DFT results

* bare amorphous Al2O3, ligand transfer O* + COCl2 → O-COCl* + Cl*, which hands Cl to a top Al atom (originally bonded to 3 O), 1.11 nm² cell: HSE06-D3(BJ)//r²SCAN+rVV10 (remark: not checked against measurements; one patch of a glass that a learned potential made) binding energy of the reactant on the surface before reaction (negative if bound) -1.65 eV, lowest reaction energy found among the sites, separated reactants to product -3.02 eV
* Ge(111) with a monolayer of H (one on each outermost Ge atom), etch step (*Ge)Si(OH)3 + HCl(g) → *GeH + SiCl(OH)3(g) (HCl breaking the last Si-Ge back bond), 1.25 nm² surface cell: HSE06-D3(BJ)//r²SCAN+rVV10 (remark: not checked against measurements) initial-state adsorption energy E_ad (negative for binding) -0.39 eV, overall reaction energy (isolated reactants to isolated products) -0.44 eV, reaction energy from separated reactants to adsorbed products -0.81 eV, E_des of the gaseous product 0.37 eV
* OH-terminated α-cristobalite SiO₂(101) with 4.9 OH nm⁻² as single silanols, reaction Zn-O-H* + GaMe3 → Zn-O-GaMe2* + CH4 (next cycle's ligand exchange; following O-H* + ZnMe2 → O-ZnMe* + CH4 and then O-ZnMe* + H2O → O-Zn(OH)* + CH4; the grafted Zn is bonded to one O and one OH of the surface), 1.63 nm² supercell: r²SCAN+rVV10 (remark: not checked against measurements) reactant E_ad (negative for exothermic adsorption) -1.13 eV, overall reaction energy ΔE (isolated reactants → isolated products) -1.29 eV, reaction energy from isolated reactants to adsorbed products (before desorption) -1.40 eV, energy required to desorb the gaseous product 0.11 eV
* InF3(01-12), ligand transfer F* + Zn(CH3)2 → CH3* + ZnF(CH3), which hands CH3 to a top In atom (originally bonded to 6 F), 1.17 nm² cell: HSE06-D3(BJ)//r²SCAN+rVV10 (remark: not checked against measurements) binding energy of the reactant on the surface before reaction (negative if bound) -0.30 eV, reaction energy from the separated reactants to the adsorbed products, before desorption -1.29 eV, reaction energy from the separated reactants to the separated products, in the surface's lowest form found 0.39 eV
* monoclinic HfO₂(1̄11) bearing 2.3 terminal OH and 2.3 bridging OH per nm² (hydroxylated), reaction O-H* + InCl3 → O-InCl2* + HCl (first ligand exchange), 1.31 nm² supercell: HSE06-D3(BJ)//r²SCAN+rVV10 (remark: not checked against measurements) reactant E_ad (negative for exothermic adsorption) -2.95 eV, overall reaction energy ΔE (isolated reactants → isolated products) -0.78 eV, reaction energy from separated reactants to separated products at the most favorable site found -1.08 eV, reaction energy from isolated reactants to adsorbed products (before desorption) -1.13 eV, energy required to desorb the gaseous product 0.35 eV
* fluorinated wurtzite ZnO(10-10), with 11.9 F per nm², ligand transfer F* + BFCl2 → Cl* + BF2Cl, which hands Cl to a top Zn atom (originally bonded to 4 F and 1 O), 1.34 nm² cell: HSE06-D3(BJ)//r²SCAN+rVV10 (remark: not checked against measurements; the surface is metastable, as it has a lower form) binding energy of the reactant on the surface before reaction (negative if bound) -1.09 eV, overall reaction energy, separated reactants to separated products -1.23 eV, reaction energy from the separated reactants to the adsorbed products, before desorption -2.14 eV, energy change on desorption of the gaseous product 0.91 eV
* amorphous AlF3, ligand transfer F* + AlH(CH3)2 → H* + AlF(CH3)2, which hands H to a top Al atom (originally bonded to 5 F), 1.39 nm² cell: rev-vdW-DF2//r²SCAN+rVV10 (remark: not checked against measurements; one site of one small amorphous model) binding energy of the reactant on the surface before reaction (negative if bound) -1.74 eV, overall reaction energy, separated reactants to separated products -0.22 eV, reaction energy from the separated reactants to the adsorbed products, before desorption -1.33 eV, energy change on desorption of the gaseous product 1.11 eV
* Si(110), with one H on each top Si atom, etch step F2(g) → F (on the site's neighbour Si) + F (on the site's own Si), with the surface's Si-Si (the named bond) parted (the first reaction of F2 near the Si-Si chain bond of (*Si)(*SiH)2SiH), 1.25 nm² cell: HSE06-D3(BJ)//r²SCAN+rVV10 (remark: not checked against measurements; a state is metallic, and so sensitive to the k-mesh; a state may be no true minimum; a structure isn't fully relaxed; its electronic state is in doubt) initial-state adsorption energy E_ad (negative for binding) 0.05 eV
* otherwise H-covered 4H-SiC(11-20), reaction Si2H6(g) → SiH3* + SiH3* (dissociative adsorption; SiH3 goes to the Si atom and SiH3 to the C atom) at two bonded surface atoms (bare Si and bare C), 1.07 nm² cell: rev-vdW-DF2//r²SCAN+rVV10 (remark: not checked against measurements) reactant E_ad (negative for exothermic adsorption) -0.63 eV, ΔE from reactants at infinite separation to product -2.35 eV
* (100) surface of LiF, ligand transfer F* + AlCl3 → Cl* + AlFCl2, which hands Cl to a top Li atom (originally bonded to 5 F), 1.18 nm² surface cell: r²SCAN+rVV10 (remark: not checked against measurements) binding energy of the reactant on the surface before reaction (negative if bound) -1.88 eV, overall reaction energy, separated reactants to separated products 0.06 eV, reaction energy from the separated reactants to the adsorbed products, before desorption -1.78 eV, energy change on desorption of the gaseous product 1.84 eV
* YF3(010), ligand transfer F* + AlCl(CH3)2 → Cl* + AlF(CH3)2, which hands Cl to a top Y atom (originally bonded to 8 F), 1.66 nm² cell: r²SCAN+rVV10 (remark: not checked against measurements) binding energy of the reactant on the surface before reaction (negative if bound) -1.60 eV, overall reaction energy, separated reactants to separated products -0.10 eV, reaction energy from the separated reactants to the adsorbed products, before desorption -2.09 eV, energy change on desorption of the gaseous product 1.99 eV
* β-Si₃N₄(0001) bearing 6.0 NH₂ groups and 6.0 NH groups per nm², reaction N-H* + TaCl5 → N-TaCl4* + HCl (first ligand exchange), 1.50 nm² surface cell: HSE06-D3(BJ)//r²SCAN+rVV10 (remark: not checked against measurements) pre-reaction adsorption energy, negative when bound -1.77 eV